DFT results

With MS2, we obtain for InGa2NAsP in No. 6 (56% unlike-species pairs, Pm ordering) (remark: doubtful: it includes the strain energy of another functional's geometry) an energy difference ΔE with respect to the Pm arrangement having 67% dissimilar-atom pairs of -1.073 meV per atom.